Calculated properties

| Compound | Space group | System | Method | Remark | Surface energy referenced to the bulk and molecular H₂ [J m⁻²] |
|---|---|---|---|---|---|
| SiGe | R-3m | (0001) surface, 6.4 Å film, hydrogen-capped | WC | doubtful: it includes the strain energy of another functional's geometry | 0.200 |